First-principles data

1. Nb2AlYO8 [C2]: SevenNet-0 (machine-learned potential) VRH shear modulus G 59.46 GPa, Young's modulus E in the Hill approximation 159.7 GPa, Γ-point frequency of the computational cell's topmost phonon branch 764.8 1/cm, Poisson's ratio ν_H in the Hill approximation 0.343, speed of sound (longitudinal, polycrystalline) 6.859 km/s, polycrystalline shear wave velocity 3.355 km/s
2. FeNb5 [Cmmm]: MEAM (force field) VRH shear modulus G 40.32 GPa, Young's modulus E in the Hill approximation 112.3 GPa, Poisson's ratio ν_H in the Hill approximation 0.393, speed of sound (longitudinal, polycrystalline) 5.162 km/s, polycrystalline shear wave velocity 2.169 km/s, Debye temperature (elastic) 285.1 K